First-principles data

| formula | symmetry | functional | lowest optical phonon at the zone centre (negative if imaginary) [cm⁻¹] |
|---|---|---|---|
| Sr2AgGe2 | C2/m | PBEsol | 34.05 |
| Cu2PSe4 | I-42m | PBEsol | 66.01 |
| tetragonal BaPt4Al4 | No. 87 | PET-MAD-S 1.6 (machine-learned potential) | 36.02 |
| monoclinic Ca2ZnGa6 | No. 12 | MACE-MPA-0 (machine-learned potential) | 55.89 |